{"compound": "reaction Rh(cod)(Cp)* → Rh(cyclo[CH2CH2CHCHCH2CHCHCH])(Cp)* + H* on Rh(211) precovered with 7.9 O per nm²", "system": "1.78 nm² cell, cod: 1,5-cyclooctadiene", "method": "optB88-vdW//rev-vdW-DF2", "remark": "the same calculation in rev-vdW-DF2 missed its lab check on clean surfaces' barriers; the surface itself rearranges; the layer rearranges into a higher form than its reference, and a lower one may exist; an adsorbate's ring lies on the surface, and has nearly left its metal; the barrier may be too high, as the path starts above the reactants' lowest state", "activation barrier relative to the adsorbed reactant [eV]": 1.01}
{"compound": "the reaction MoCl5* → MoCl4* + Cl* on Mo(321) precovered with 16.2 B per nm²", "system": "1.11 nm² cell", "method": "r²SCAN+rVV10//rev-vdW-DF2", "remark": "the same calculation in rev-vdW-DF2 missed its lab check on clean surfaces' barriers; it may split as it lands; the search may have missed a lower arrangement of the layer", "activation barrier relative to the adsorbed reactant [eV]": 0.19}
{"compound": "decomposition of adsorbed MoCl₅ to adsorbed MoCl₄ and adsorbed Cl on silicon-terminated tetragonal MoSi₂(112) with 4.8 preadsorbed chlorine atoms per square nanometer", "system": "A = 1.24 nm²", "method": "rev-vdW-DF2", "remark": "this method missed its lab check on clean surfaces' barriers; the surface itself rearranges; the layer rearranges into a higher form than its reference, and a lower one may exist; it may split as it lands", "activation barrier relative to the adsorbed reactant [eV]": 0.57}
{"compound": "reaction Al(acac)Cl* → Al(acac)* + Cl* on Al-terminated NiAl(100)", "system": "acac: acetylacetonate", "method": "r²SCAN+rVV10//rev-vdW-DF2", "remark": "the same calculation in rev-vdW-DF2 missed its lab check; an earlier saddle may be higher", "activation barrier relative to the adsorbed reactant [eV]": 0.78}
{"compound": "reaction Al(CH3CH(CH2)CH3)I* → AlI* + CH3CH(CH2)CH3* on Al/Cu-terminated η2-CuAl(001) (axes b < c < a)", "method": "RPBE//rev-vdW-DF2", "activation barrier relative to the adsorbed reactant [eV]": 0.73}
{"compound": "reaction Ir(EtCp)(CO)2* → Ir(cyclo[C(CHCH3)CHCHCHCH])(CO)2* + H* on Ir(111) precovered with 1.9 (EtCp) per nm²", "system": "A = 1.61 nm²", "method": "r²SCAN+rVV10//rev-vdW-DF2", "remark": "the same calculation in rev-vdW-DF2 missed its lab check on clean surfaces' barriers; an adsorbate's ring lies on the surface, and has nearly left its metal", "activation barrier relative to the adsorbed reactant [eV]": 0.54}
{"compound": "the reaction SiH3CH3* → SiH2CH3* + H* on Si-terminated CoSi2(111) precovered with 4.0 (Cp) per nm²", "system": "1.49 nm² cell", "method": "optB88-vdW//rev-vdW-DF2", "remark": "the same calculation in rev-vdW-DF2 missed its lab check on clean surfaces' barriers; the layer has a lower arrangement that the search missed; the barrier may be too high, as the path starts above the reactants' lowest state; the saddle is mainly another motion than the bond's breaking", "activation barrier relative to the adsorbed reactant [eV]": 1.34, "Ea,app (from the gas-phase reactant) [eV]": 0.87}
{"compound": "the reaction Al(CH3)2ClI* → Al(CH3)2I* + Cl* on Al/Cu-terminated θ-CuAl2(101)", "method": "rev-vdW-DF2", "remark": "this method missed its lab check", "activation barrier relative to the adsorbed reactant [eV]": 0.27}
{"compound": "the reaction SiH3CH3* → SiH2CH3* + H* on Co/Si-terminated CoSi(100) precovered with 1.3 iPr-amd per nm²", "system": "1.56 nm² cell, iPr-amd: N,N'-diisopropylacetamidinate", "method": "optB88-vdW//rev-vdW-DF2", "remark": "the same calculation in rev-vdW-DF2 missed its lab check on clean surfaces' barriers; it may split as it lands", "activation barrier relative to the adsorbed reactant [eV]": 0.21}
{"compound": "reaction Ti(HN(CH3)2)(N(CH3)2)2Cp(NH)* → Ti(N(CH3)2)2Cp(NH)* + HN(CH3)2* on N/Ti-terminated TiN(100)", "method": "RPBE//rev-vdW-DF2", "remark": "only an estimate, as no saddle converged; the top lies below the separated reactants or products", "activation barrier relative to the adsorbed reactant [eV]": -0.20}
{"compound": "the reaction RuF5* → RuF4* + F* on Ru(0001) precovered with 4.9 C2H5 per nm²", "system": "1.02 nm² cell", "method": "RPBE//rev-vdW-DF2", "remark": "the layer rearranges into a higher form than its reference, and a lower one may exist; the layer has a lower arrangement that the search missed; the search may have missed a lower arrangement of the layer; further bonds break past the saddle", "activation barrier relative to the adsorbed reactant [eV]": 0.17}
{"compound": "reaction SiCl₂N(C(CH₃)(NCH(CH₃)₂))(CH(CH₃)₂)* → SiClN(C(CH₃)(NCH(CH₃)₂))(CH(CH₃)₂)* + Cl* on Ni/Si-terminated NiSi(010) (axes b < a < c)", "method": "rev-vdW-DF2", "remark": "this method missed its lab check", "activation barrier relative to the adsorbed reactant [eV]": 0.19}